cubic zinc selenide, selenium–zinc divacancy (Va_Se–Va_Zn), defect charge of -2 / r²SCAN / Bader charge of Zn (mean over 3 atoms 2.6 Å from the defect's centre): 0.57 e / Bader charge of Se (mean over 3 atoms 2.9 Å from the defect's centre): -0.76 e / Bader charge of Se (mean over 6 atoms 4.0 Å from the defect's centre): -0.81 e / Bader charge of Zn (mean over 5 atoms 4.1 Å from the defect's centre): 0.78 e
fluorinated ZnO(10-10) surface of wurtzite, 11.9 F per nm², surface Zn atom (bonded to 2 F and O, and to Cl of the adsorbate; 1.4 Å below the adsorbate-free surface's top heavy atom) beside intact adsorbed HfCl4, surface concentration Γ = 0.75 nm⁻² / r2SCAN on r2SCAN+rVV10 geometries (remark: the surface is metastable, as it has a lower form; at best metastable, as a reacted form is lower; a bond of the surface opens) / Bader charge of Zn (ground state): 1.39 e / Bader charge of Zn (with the core hole, counting its charge): 1.97 e
ditantalum nitride [P-31m], added Zn atom, occupying a N site after displacing its N atom / r²SCAN / Bader charge of Zn: -1.19 e / magnetic moment of Zn: 0 μB / relaxation volume: 16.9 Å³ / shortest Zn-Ta distance: 2.35 Å / shortest Zn-N distance: 2.65 Å